Simulation summary

| Formula | Symmetry | Method | Result |
|---|---|---|---|
| ordered Hf<sub>0.25</sub>Zr<sub>0.25</sub>Ti<sub>0.5</sub>N | #166 | PBE | a-axis lattice constant 3.134 Å; unit-cell parameter c 30.47 Å; density 8.101 g cm⁻³; average nearest-neighbor distance 2.189 Å; smallest interatomic separation 2.159 Å |
| ordered W<sub>0.75</sub>Mo<sub>0.25</sub>S<sub>0.5</sub>Se<sub>1.5</sub> | #8 | rev-vdW-DF2 | a-axis lattice constant 26.41 Å; unit-cell parameter b 3.268 Å; unit-cell parameter c 5.661 Å |